Calculations on an O atom (bonded to 3 In and 1 Zn; 3.24 Å from the defect) at an O vacancy holding one H (charge +1; as H on metal; the missing O was bonded to 1 In, 1 Ga and 1 Zn; nearest metals Ga at 1.8 Å, Zn at 1.9 Å, In at 2.3 Å, Ga at 3.2 Å and Ga at 3.5 Å) in amorphous In-Ga-Zn oxide (In:Ga:Zn = 3:2:1) with DFT-r2SCAN (remark: not checked against measurements; a learned potential made the glass; without the cell's charged background, about 0.2 eV higher per unit of positive charge; with the core hole its sign may differ) yield an initial-state ΔBE(O 1s) vs. the O mean in the defect-free film of 0.41 eV and an initial-state O 1s core-level shift (CLS) from the same atom's binding energy in the pristine structure of 0.03 eV.